Formula & Symmetry & System & Method & Result \\
\hline
YSi2TaS8 & I-4m2 & - & DFT (PBEsol) & energy of formation -0.93 eV/atom \\
rhombohedral Sb$_2$Te$_3$ & R$\bar{3}$m & -0.8% uniaxial strain along [1-100] & r2SCAN+D3(BJ) & energy relative to the unstrained cell 0.387 meV/atom; uniaxial stress, positive in tension -0.468 GPa \\